Simulation summary

Al2 Cu2 Ni1 Pt1 Ti2 (space group P4̄m2, no. 115), W(Ti), 1 in 8; DFT (PBEsol); a-axis length: 4.204 angstrom; c lattice constant: 6.091 angstrom; average of the 14 shortest interatomic distances from the doping site: 2.775 angstrom; lattice volume change on a per-atom basis: 0.108 %
Ge1 Hf3 Nb3 Si2 (space group P6̄2m, no. 189); r2SCAN meta-GGA; a-axis length: 7.147 angstrom; c lattice constant: 3.628 angstrom; density: 9.757 g cm⁻³; mean distance to the closest neighbouring atom: 2.691 angstrom; average distance from Hf to its 12 nearest neighbors: 2.969 angstrom
Mg3Nb6O11 (space group P-3m1), Ni substituting for Nb, 1 in 12; r2SCAN meta-GGA; a-axis length: 6.039 angstrom; c lattice constant: 7.429 angstrom; lattice volume change on a per-atom basis: -0.496 %
Al1 Cr1 In2 O6 (space group R3, no. 146), Hg(Al), 1 in 4; r2SCAN meta-GGA; a-axis length: 5.269 angstrom; c lattice constant: 13.76 angstrom; average of the 6 shortest interatomic distances from the doping site: 2.269 angstrom; lattice volume change on a per-atom basis: 4.248 %
Al1 Ba1 In1 Te4 (space group P4/nbm, no. 125); HSE06 hybrid DFT; a-axis length: 8.691 angstrom; c lattice constant: 7.041 angstrom; density: 4.931 g cm⁻³; mean distance to the closest neighbouring atom: 2.806 angstrom; minimum nearest-neighbour distance: 2.643 angstrom
Au4 Ta1 (space group C2/m, no. 12); DFT (PBEsol); a-axis length: 9.000 angstrom; lattice parameter b: 4.176 angstrom; c lattice constant: 6.357 angstrom
S5 Se3 Ta1 W3 (space group Pm, no. 6), vanadium-for-W substitution (next to 2 S and 4 Se), 1 in 6; r2SCAN+D3(BJ); a-axis length: 5.637 angstrom; lattice parameter b: 3.260 angstrom; c lattice constant: 12.55 angstrom; average of the 6 shortest interatomic distances from the doping site: 2.443 angstrom; lattice volume change on a per-atom basis: -0.409 %
Cu2 Ni1 Rh1 (space group I4̄m2, no. 119), Pt(Rh), 1 in 8; r2SCAN meta-GGA; a-axis length: 3.669 angstrom; c lattice constant: 7.123 angstrom; average of the 12 shortest interatomic distances from the doping site: 2.584 angstrom; lattice volume change on a per-atom basis: 0.438 %